rev-vdW-DF2 run on 3R-Lu2CCl2, -2% uniaxial strain along [1-100] finished: computed smallest direct gap = 0.880 eV
hybrid DFT (HSE06) run on K3LuH2F4 (space group C2/m, monoclinic), on the lattice of K3ScH2F4 finished: mean distance to the nearest neighbour = 2.258 Å, mean distance from the Lu site to its 6 nearest neighbours = 2.116 Å